formula & symmetry & case & method & result \\
\hline
LaFeGe$_{2}$O$_{7}$ & C2 & - & r²SCAN & B$_{0}$ 87 GPa \\
(001) Na$_{7}$Fe$_{9}$O$_{18}$ surface & P-1 & - & r2SCAN+U+rVV10 & IP 4.57 eV \\
Zr$_{2}$N$_{2}$Te & P-3m1 & - & r2SCAN+rVV10 & B$_{0}$ 145 GPa \\
W3S14 & P3 & (0001) surface, against: water & band alignment (HSE06, as a correction to r2SCAN+rVV10) & band-edge margin for hydrogen production at pH 7 with the HSE06 hybrid functional 0.57 eV; depth of the valence band edge below the water oxidation level at pH 7 with the HSE06 hybrid functional 0.78 eV; HSE06 limiting driving force for water splitting at pH 7 on the most stable surface 0.57 eV \\
(01-15) MgSc$_{2}$SnO$_{6}$ surface & R-3 & - & r²SCAN & specific surface energy 1.32 J/m^2 \\
Cu4S3 & P63/m & (10-11) surface & r²SCAN & specific surface energy 0.37 J/m^2 \\
Zn$_{2}$AlSiPSe$_{4}$ & I-4 & - & HSE06 & calculated energy gap 2.52 eV \\
Zr4Si4As2SeS & Amm2 & - & r²SCAN & volume 17.9 A^3/atom \\
SiB3N4 & R-3m & - & HSE06 & calculated smallest valence-to-conduction band separation at the same k-point 4.89 eV \\
MoGaAl & P3$_{2}$12 & - & r2SCAN+rVV10 & modulus of rigidity (G) 40 GPa; E 110 GPa \\
CaCdAlSiAs & P3m1 & - & r²SCAN & volume 22.7 A^3/atom \\
Ni$_{6}$V$_{2}$W$_{2}$O$_{17}$ & R32 & - & r2SCAN+U+rVV10 & volume 11.5 A^3/atom \\
CsSc$_{19}$C$_{14}$ & I4/m & - & r²SCAN & volume 15.9 A^3/atom \\
BCN & Cc & - & HSE06 & calculated energy gap 1.86 eV \\
Sr$_{2}$ZnGaAsO$_{3}$ & P4/nmm & - & HSE06 & calculated smallest valence-to-conduction band separation at the same k-point 0.95 eV; calculated band gap in the presence of spin-orbit coupling 0.84 eV \\
Be4ThN4 & I422 & - & HSE06 & calculated energy gap 2.34 eV \\
(2-1-13) Na$_{2}$HfTe$_{3}$ surface & R-3 & - & the study of adsorption in HSE06 (starting from r2SCAN+rVV10's structures) & E$_{ads}$ of CO (HSE06) -0.63 eV \\
rhombohedral perovskite HgTiO$_{3}$ & R-3c & - & r²SCAN & mass density 8.62 g/cm^3; energy above the lowest-energy combination of other phases 73 meV atom⁻¹; cohesive energy 4.82 eV/atom \\
TaSi2 & I4/mmm & - & r²SCAN & magnetic moment 0.00 Bohr magnetons per atom \\
wurtzite CuI & P6$_{3}$mc & - & HSE06 & magnetic moment 0.00 Bohr magnetons per atom \\
(010) Zn$_{3}$Al$_{6}$SiP$_{4}$Se$_{8}$ surface & P2 & - & r²SCAN & specific surface energy 0.49 J/m^2 \\
Mg$_{23}$OsMo$_{8}$O$_{48}$ & P1 & - & HSE06 & formation energy from the elements -2.37 eV/atom \\
TiMoGa$_{6}$ & P4/mmm & neutral Ga vacancy defect (VGa), Ga-rich growth conditions & r²SCAN & E$_{form}$ -0.29 eV \\
ordered ZrTe$_{0.25}$Se$_{1.75}$ & P3m1 & - & r2SCAN+rVV10 & mass density 5.46 g/cm^3; energy above the lowest-energy combination of other phases 6 meV atom⁻¹; cohesive energy 5.28 eV/atom \\